According to PBEsol, neutral In on the Pd site in Heusler ErPd2In (32-atom cell, from the pure elements) (remark: doubtful: the run may have ended in a false, metastable or unconverged electronic or spin state) has an E_form of 1.5 eV. According to HSE06, neutral interstitial As in monoclinic Ga2AlN2As (space group Pm) (24-atom cell, from the pure elements) (remark: doubtful: it includes the strain energy of another functional's geometry) has an E_form of 5.2 eV.